[MACE-MPA-0 (machine-learned potential)] LiSi2N3 [Cmc2_1]: formation energy = -1.21 eV/atom
[DFT-PBEsol] α-NaS: formation energy = -0.84 eV/atom; vs experimental value: formation enthalpy = -94.9 kcal/mol for Na2S2, or -1.03 eV/atom (298 K)
[DFT (LDA)] Pd3Pt2NiSiGe2 [Pm] (remark: doubtful: it includes the strain energy of another functional's geometry): formation energy = -0.55 eV/atom
[PET-OMAD-S+D3(BJ) (machine-learned potential)] In3P2Sb [C222]: formation energy = -0.07 eV/atom